Calculations on ZnFeAuSe3 [P4/nmm, tetragonal] with r2SCAN+rVV10 yield a formation energy of -0.18 eV per atom. Calculations on Al2TaO5 [P21/c] with r²SCAN yield a formation energy of -3.11 eV per atom.